Calculations on AsSb4P (Cm, no. 8) with r2SCAN+D3(BJ) yield a mean distance from P to its 3 nearest neighbours of 2.584 Å and a mean distance from Sb to its 3 nearest neighbours of 2.749 Å. With r2SCAN, we obtain for SrTl2AsP (P1) a mean distance from P to its 3 nearest neighbours of 2.721 Å. With HSE06+D3, we obtain for Hg6AsP3Cl4 (P1, no. 1) a mean distance from P to its 3 nearest neighbours of 2.367 Å. Calculations on Ba3Hf3As2P4 (P-1) with r2SCAN yield a mean distance from P to its 3 nearest neighbours of 2.685 Å.